Computed values

At the MACE-MPA-0 (machine-learned potential) level, AuAlTeSe (P4/nmm, no. 129) shows a K_0 of 43 GPa. According to PET-OMat-S (machine-learned potential), MgCo4S6 (R-3, no. 148) has a K_0 of 116 GPa. At the PET-OMat-S (machine-learned potential) level, P2MoO8 (Pnnm) shows a K_0 of 91 GPa. According to PET-OMat-S (machine-learned potential), ZrNb3Mo2C3 (P3m1) has a K_0 of 202 GPa. According to MACE-MPA-0 (machine-learned potential), Al2TaNbO8 (Pnc2) has a K_0 of 217 GPa. At the rigid-ion Morse (force field) level, BaCaTi2O6 (P4mm, no. 99) (remark: doubtful: it relaxed to a cell whose proportions differ from the given one's by over 8%) shows a K_0 of 169 GPa. At the MACE-MPA-0 (machine-learned potential) level, Mg3Si2GeSb6 (P31m) shows a K_0 of 37 GPa. According to PET-MAD-S 1.6 (machine-learned potential), TaSiC2 (P3m1, no. 156) has a K_0 of 211 GPa. At the PBEsol level, Th2Sn (I4/mcm, no. 140) shows a K_0 of 80 GPa. At the r2SCAN+D3(BJ) level, B2 LiMg (Pm-3m) shows a K_0 of 28 GPa. At the PET-OMat-S (machine-learned potential) level, SrGa2As2 (P21/c, no. 14) shows a K_0 of 40 GPa. When ZrO2 (cubic, Fm-3m) is measured, the bulk modulus is 239 GPa (film, nanostructure, nanocrystalline, 5-10 nm grains, stabilizer-free, derived from indentation, nanoindentation). At the LDA level, fluorite zirconium(IV) oxide shows a K_0 of 283 GPa. According to AM05, NaAgHgTe2 (P-4m2) has a K_0 of 39 GPa. At the PET-OMat-S (machine-learned potential) level, AuCu5Sn6 (C2/m) shows a K_0 of 67 GPa. At the PBEsol level, In2GaSb3 (Imm2) shows a K_0 of 45 GPa. According to PET-MAD-S 1.6 (machine-learned potential), WMoP3N (Cm, no. 8) has a K_0 of 161 GPa. Experiment gives Pt (Fm-3m) a bulk modulus of 282.7 GPa (298 K). According to RPBE, Pt (Fm-3m) has a K_0 of 231 GPa. According to MACE-MPA-0+D3(BJ) (machine-learned potential), Hf2TiVO8 (Cm) has a K_0 of 136 GPa. At the PBE level, In3Sb2As (I-4m2, no. 119) shows a K_0 of 40 GPa. According to PBEsol, chalcopyrite copper aluminium ditelluride has a K_0 of 58 GPa. At the PET-OMAD-S (machine-learned potential) level, HfV4Si3 (I4/mcm, no. 140) shows a K_0 of 171 GPa. According to PET-MAD-S 1.6 (machine-learned potential), TaNb4N5 (Cm) has a K_0 of 265 GPa. At the PBE+D3(BJ) level, ZrPtS2Se2 (Pm, no. 6) shows a K_0 of 43 GPa. At the LDA level, Rb4SnS4 (P-43m) (on the lattice of Cs4SnS4) shows a K_0 of 11 GPa.